Computed values

| Crystal | Symmetry | Method | Remark | Magnetic moment [Bohr magnetons per atom] |
|---|---|---|---|---|
| terbium copper telluride TbCuTe₂ | P3m1 | r2SCAN | 4f moments left out | 0.00 |
| F4 O2 Pb1 U1 | P-3m1 | r2SCAN | - | 0.00 |
| mercury cadmium selenide HgCdSe₂ | P-4m2 | r2SCAN+rVV10 | - | 0.00 |
| lithium platinum hydride Li₃Pt₃H₄ | Pmmm | PBEsol | - | 0.00 |
| barium titanium tin oxide Ba₂TiSnO₆ | Amm2 | r2SCAN | - | 0.00 |
| AcRhSi | P4/nmm | r2SCAN | - | 0.00 |
| F2 O2 Tl1 V1 | Pmc2₁ | r2SCAN | - | 0.00 |
| lithium scandium bromide | C2/m | r2SCAN | - | 0.00 |